anatase TiO2(001) fluorinated to 4.7 terminal F per nm², following replacement of 4.7 O per nm² with 2 F apiece, 1.28 nm² surface cell
functional: r2SCAN+rVV10
remark: a rebuilt layer, which a real surface needn't reach; from a provisional projection
F-Ti ICOHP (avg.), added F attached to 2 Ti: -3.37 eV
⟨ICOBI⟩(F–Ti), added F, CN_Ti = 2: 0.39